Simulation summary

We ran HSE06 on r2SCAN+rVV10 geometries on ZrO2 in the polar orthorhombic Pca2_1 phase (stress-free, lowest unconstrained path found for polarization reversal in 32 formula units) (remark: not checked against measurements; its saddle is one of uniform reversal) and found that its switching barrier is 40.9 meV per formula unit.

We ran r2SCAN + transition-state theory with a kT/h prefactor on a regular As-As bond near the Al2O3/As-terminated In0.5Ga0.5As(001) interface (1.2 Å into the In0.5Ga0.5As from interface 1, the upper As-terminated (001) face of In0.5Ga0.5As against Al2O3, total charge 0, reaction: among the atoms of As-As + H2O, a step that breaks As-Al and O-H and forms As-H) (remark: one path at one site in one model; a more direct path may be much lower; not checked against measurements) and found that its log10 of the zero-point-corrected forward rate per second (at 125 °C) is 9.7, its log10 of the zero-point-corrected forward rate per second (at 400 °C) is 11.3, its log10 of the zero-point-corrected reverse rate per second (at 125 °C) is 1.1 and its log10 of the zero-point-corrected reverse rate per second (at 400 °C) is 6.1.

When an antiparallel bilayer of CdI2-type CaCl2 on InSe in AbbA AcB stacking (atomic planes listed from the bottom, A/B/C for anions, layers strained to share one in-plane unit cell) is calculated with rev-vdW-DF2 (remark: not checked against measurements), the electrostatic potential step (vacuum above minus below) is 72.7 mV.

We ran RPBE//rev-vdW-DF2 on *SiHI2 → *SiHI + *I on t-MoSi2(112) (tetragonal phase, Si-terminated) (remark: not checked against measurements) and found that its reaction energy (each species adsorbed separately) is -0.45 eV.

When the reaction CH3C(C)NC* → CH3CC* + CN* on Ni(111) is calculated with RPBE//rev-vdW-DF2, the activation barrier from the adsorbed reactant is 1.26 eV.

We ran r2SCAN+rVV10 on polar orthorhombic (Pca21) HfO2 with Al on 12.5% of the cation sites and Nb on 12.5% of the cation sites (stress-free, one quasi-random Hf24Al4Nb4O64 cell, single domain, axis 1 the long one and 3 along the polarization as counted from fluorite) (remark: not checked against measurements) and found that its elastic constant C11 is 217 GPa, its elastic constant C22 is 373 GPa, its elastic constant C33 is 356 GPa, its elastic constant C23 is 116 GPa, its elastic constant C13 is 36 GPa and its elastic constant C12 is 85 GPa.

We ran DD-r2SCAN on a C(O) center in monoclinic Ga2O3 (O site surrounded by 3 Ga atoms averaging 1.87 Å away, m_tot(q = +2) = 0 μB, m_tot(q = +1) = 1 μB, q = +2 not in its ground-state configuration) (remark: one charge is never the lowest (negative U); a lower electronic state was found; the host also self-traps holes; such values missed their lab check) and found that its vertical emission energy if radiative (hole capture at charge +1) is 0.51 eV and its vertical photoionization energy (hole release from charge +2) is 3.71 eV.

We ran rev-vdW-DF2 on CH3C(CH2)OH* + O* → CH3C(CH)OH* + OH* on Ru(0001) (remark: not checked against measurements) and found that its reaction energy (each species adsorbed separately) is 0.32 eV.